DFT results

With r²SCAN+rVV10, we obtain for the band of the Hf-N stretch of N bonded to two C and Hf (mixed with the rock of CH3 bonded to C; rock of CH3 bonded to N; the higher in wavenumber of 2 such; 2 modes per cell) at the reacting site after the step N-H* + Hf(NEtMe)4 → N-Hf(NEtMe)3* + HNEtMe on alpha-cristobalite SiO2 (101) surface carrying 4.9 × 10¹⁴ NH2/cm² (1.6 nm² supercell) (remark: not checked against measurements; one of several forms of this termination; the product may have lower forms) an IR intensity per cell with the field normal to the surface of 6.6 km/mol.